Calculated properties

When vapor-phase HCl addition to WOCl₄ producing W(OH)Cl₅ is calculated with r2SCAN-D4//ωB97X-D3(BJ) (remark: not checked against measurements), the enthalpic barrier at 298 K from infinitely separated reactants along the singlet reaction path is 66.3 kJ mol⁻¹.
We ran scalar-relativistic LDA on a pair of neutral Ni and Cs atoms in vacuum (lowest state found, referenced to the free atoms) (remark: not checked against measurements) and found that its interatomic potential energy U(r) at r = 0.7 Å is 702.8 eV, its interatomic potential energy U(r) at r = 0.8 Å is 419.6 eV, its interatomic potential energy U(r) at r = 0.9 Å is 249.9 eV, its interatomic potential energy U(r) at r = 1 Å is 150.0 eV, its interatomic potential energy U(r) at r = 1.1 Å is 91.23 eV and its interatomic potential energy U(r) at r = 1.2 Å is 55.97 eV.